First-principles data

a-InGaZnO4 at a low density of 4.75 g/cm³, In atom (bonded to 5 O; 2.51 Å from the defect) at interstitial H (charge -1; as a hydroxyl; nearest metals Ga at 2.4 Å, In at 2.5 Å, Zn at 2.7 Å, In at 2.9 Å and In at 3.0 Å) | LAK on r²SCAN geometries (remark: such values missed their lab check, which had only other elements; a learned potential made the glass; metals trap two of the electrons, and in HSE06 such forms are almost never as stable as charge +1) | C_Q(¹¹⁵In): -169 MHz
non-crystalline In–Ga–Zn oxide with [In]:[Ga]:[Zn] = 2:1:1, In atom (bonded to 6 O; 3.89 Å from the defect) at an O vacancy (charge +2; the missing O was bonded to 1 In, 1 Ga and 2 Zn; nearest metals Zn at 1.9 Å, In at 2.4 Å, Zn at 2.8 Å, Ga at 2.8 Å and Ga at 3.6 Å) | HSE06 on r²SCAN geometries (remark: such values missed their lab check, which had only other elements; a learned potential made the glass; includes a lasting rearrangement of the glass) | C_Q(¹¹⁵In): -199 MHz
non-crystalline In–Ga–Zn oxide with [In]:[Ga]:[Zn] = 4:1:1, In atom (bonded to 5 O; to 6 O without the defect; 2.42 Å from the defect) at an O vacancy (charge 0; the missing O was bonded to 3 In and 1 Zn; nearest metals In at 1.7 Å, In at 2.1 Å, Zn at 2.3 Å, In at 2.4 Å and Zn at 3.3 Å) | HSE06 on r²SCAN geometries (remark: such values missed their lab check, which had only other elements; a learned potential made the glass; it may ionize in a larger cell) | C_Q(¹¹⁵In): -109 MHz
amorphous InGaO_x (In/Ga = 1/1), In atom (neighbours O at 2.13, 2.13, 2.24, 2.30 and 2.37 Å; H at 1.88 Å; nearest metal In at 3.15 Å; 1.88 Å from the defect) at an O vacancy holding one H (charge +1; as H on metal; the missing O was bonded to 2 In and 1 Ga; nearest metals In at 1.8 Å, In at 2.0 Å, Ga at 2.8 Å, In at 3.6 Å and Ga at 3.7 Å) | DFT-r2SCAN (remark: such values missed their lab check, which had only other elements; a learned potential made the glass; includes a lasting rearrangement of the glass; the sign means little, as η is near 1) | C_Q(¹¹⁵In): 221 MHz | asymmetry parameter η of the electric field gradient tensor: 0.96
amorphous In-Ga oxide (In:Ga = 3:1), In atom (bonded to 5 O at 2.03 to 2.25 Å), defect-free, quenched sample 3 | HSE06 on r²SCAN geometries (remark: such values missed their lab check, which had only other elements; a learned potential made the glass) | C_Q(¹¹⁵In): 401 MHz
amorphous InGaO_x (In/Ga = 1/2), In atom (bonded to 4 O and 1 H; to 6 O without the defect; 2.00 Å from the defect) at an O vacancy holding two H (charge 0; as two H on metals; the missing O was bonded to 1 In and 2 Ga; nearest metals Ga at 1.9 Å, In at 2.4 Å, In at 3.1 Å, Ga at 3.3 Å and Ga at 3.4 Å) | HSE06 on r²SCAN geometries (remark: such values missed their lab check, which had only other elements; a learned potential made the glass; includes a lasting rearrangement of the glass) | C_Q(¹¹⁵In): -333 MHz
amorphous In2O3, In atom (bonded to 6 O at 2.05 to 2.47 Å), defect-free, quenched sample 1 | LAK on r²SCAN geometries (remark: such values missed their lab check, which had only other elements; a learned potential made the glass) | C_Q(¹¹⁵In): 205 MHz
non-crystalline In–Ga–Zn oxide with [In]:[Ga]:[Zn] = 2:3:1, In atom (bonded to 6 O; 3.67 Å from the defect) at interstitial H (charge -1; as a hydroxyl; nearest metals Ga at 2.5 Å, In at 2.5 Å, Ga at 2.6 Å, Ga at 3.0 Å and Ga at 3.0 Å) | DFT-r2SCAN (remark: such values missed their lab check, which had only other elements; a learned potential made the glass; it may ionize in a larger cell; metals trap two of the electrons, and in HSE06 such forms are almost never as stable as charge +1) | C_Q(¹¹⁵In): 309 MHz | asymmetry parameter η of the electric field gradient tensor: 0.66
non-crystalline In–Ga–Zn oxide with [In]:[Ga]:[Zn] = 4:2:3, In atom (bonded to 6 O; 3.87 Å from the defect) at an O vacancy holding one H (charge +1; as H on metal; the missing O was bonded to 3 In; nearest metals In at 2.1 Å, In at 2.2 Å, In at 2.4 Å, In at 3.1 Å and In at 3.2 Å) | LAK on r²SCAN geometries (remark: such values missed their lab check, which had only other elements; a learned potential made the glass) | C_Q(¹¹⁵In): -285 MHz
amorphous In-Ga-Zn oxide (In:Ga:Zn = 10:1:1), In atom (bonded to 6 O; 2.72 Å from the defect) at interstitial H (charge -1; as a hydroxyl; nearest metals In at 2.6 Å, Ga at 2.7 Å, In at 2.7 Å, In at 3.1 Å and Zn at 3.2 Å) | HSE06 on r²SCAN geometries (remark: such values missed their lab check, which had only other elements; a learned potential made the glass; metals trap two of the electrons, and in HSE06 such forms are almost never as stable as charge +1; includes a lasting rearrangement of the glass; the sign means little, as η is near 1) | C_Q(¹¹⁵In): -120 MHz
amorphous InGaO_x (In/Ga = 2/1), In atom (bonded to 6 O at 2.10 to 2.24 Å), no defects, quench #1 | DFT-r2SCAN (remark: such values missed their lab check, which had only other elements; a learned potential made the glass; the sign means little, as η is near 1) | C_Q(¹¹⁵In): 113 MHz | asymmetry parameter η of the electric field gradient tensor: 0.92
non-crystalline In–Ga–Zn oxide with [In]:[Ga]:[Zn] = 3:1:2, In atom (bonded to 5 O at 2.06 to 2.17 Å), no defects, quench #6 | DFT-r2SCAN (remark: such values missed their lab check, which had only other elements; a learned potential made the glass) | C_Q(¹¹⁵In): 116 MHz | asymmetry parameter η of the electric field gradient tensor: 0.28